Simulation summary

gas-phase dissociation ZnCl(iPr-amd) → Zn(iPr-amd) + Cl, iPr-amd: N,N'-diisopropylacetamidinato
functional: B2GP-PLYP-D3(BJ)//ωB97X-D3(BJ)
remark: not checked against measurements
BDE at 0 K: 4.66 eV

the gas-phase dissociation P(NMe2) → P + NMe2
functional: r²SCAN-D4//ωB97X-D3(BJ)
remark: not checked against measurements
BDE at 0 K: 2.67 eV